Calculated properties

Ru3PtAl4 (space group Pmmm); GGA-PBEsol; volume 13 A^3/atom
TiZn6Rh (space group Fm-3m); GGA-PBEsol; aggregate compressional wave velocity VP 4.916 km/s; aggregate shear-wave velocity VS 2.530 km/s; Debye characteristic temperature from elastic data 351.5 K